Calculated properties

a-In–Ga–Zn–O with cation ratio In:Ga:Zn = 2:1:3, O atom (bonded to 1 In and 3 Zn; 2.60 Å from the defect) at interstitial H (charge -1; as H on metal; nearest metals Zn at 1.7 Å, In at 1.8 Å, Zn at 2.7 Å, Zn at 2.8 Å and Zn at 3.0 Å) by DFT-r2SCAN (remark: not checked against measurements; a learned potential made the glass; usually not the lowest form at this charge; includes a lasting rearrangement of the glass; without the cell's charged background, about 0.2 eV higher per unit of positive charge; with the core hole its sign may differ) -> initial-state ΔBE(O 1s) vs. the O mean in the defect-free film -0.31 eV, initial-state O 1s core-level binding energy shift relative to the same atom in the defect-free structure -0.21 eV
indium gallium oxide (amorphous, 1 In per 2 Ga), In atom (neighbours O at 2.09, 2.10, 2.14, 2.26 and 2.35 Å; nearest metal Ga at 3.08 Å; 2.47 Å from the defect) at an O vacancy holding one H (charge 0; as H on metal; the missing O was bonded to 1 In and 2 Ga; nearest metals Ga at 1.8 Å, Ga at 1.9 Å, In at 2.5 Å, In at 3.3 Å and Ga at 3.4 Å) by LAK on r2SCAN geometries (remark: a learned potential made the glass; this form is never the stable one in HSE06) -> s contribution to the local spin moment in the PAW sphere 0.020 electrons, l = 1 projected spin population in the atom's PAW augmentation sphere 0.030 electrons, d spin density integrated over the atom's PAW sphere 0.010 electrons
hafnium zirconate [No. 7], Ta_{Hf}-H_{i} complex, polar orthorhombic phase, Hf and Zr in alternate (001) planes, charge -1, C1 symmetry, local vibrational mode: the 2nd highest of 3 by HSE06 at r2SCAN's lattice -> harmonic wavenumber 1458 cm⁻¹
α-cristobalite SiO2(101) with a single-silanol surface concentration of 4.9 × 10¹⁴ cm⁻², reaction O-H* + SiCl4 + NMe3 → O-SiCl3* + NMe3·HCl (first ligand exchange), periodic cell with a 1.63 nm² cross section by r2SCAN+rVV10 -> product bond length r(Si–O) for the newly formed bond 1.59 angstrom
AlH(CH3)2* + CuI* → AlH(CH3)2I* + Cu* over the Al/Cu-terminated (101) face of theta-CuAl2 by optB88-vdW//rev-vdW-DF2 (remark: this method puts whole depositions too far uphill; a bond is so stretched that an adsorbate may be little more than its pieces) -> reaction energy E_rxn, non-interacting separate adsorbates -0.05 eV
protonolysis reaction SiClF(CH3)2(g) + HF(g) → SiClF2CH3(g) + CH4(g) by CCSD(T)//ωB97X-D3(BJ) (remark: the same calculation in ωB97M-V missed its lab check on activation energies) -> singlet TS enthalpy relative to isolated reactants (T = 298 K) 153.2 kJ/mol
interstitial H in amorphous In2O3 (in cells of 150 atoms), E_F = E_CBM, μ = ½E(H2) by HSE06 (relaxed in HSE06) (remark: a learned potential made the glass; not checked against measurements; some of its traps are shallow in r2SCAN, and may ionise in a larger cell) -> std. dev. of formation energy over sites, q = -1 0.77 eV
corundum (aluminium oxide), Ag_{Al}, charge +1, spin 1/2, about C1 symmetry, nucleus: Al with 6 O at 1.82 to 1.99 Å, 2.85 Å from the atom with the most spin by DFT-HSE06 -> aluminum-27 nuclear quadrupole coupling eQV_zz/h -2.29 MHz, electric field gradient asymmetry parameter 0.36, site spin magnetisation (Voronoi-cell integration) -0.003 electrons, atomic s spin population ρ_s (PAW sphere) -0.001 electrons, local p-channel spin population (PAW-sphere projection) -0.001 electrons, d-projected spin magnetization within the atom's PAW sphere -0.001 electrons